## Pb2TiSnO6 (space group No. 25), -0.5% uniaxial strain along [100]
DFT-r2SCAN results
average electron effective mass: 0.65 mₑ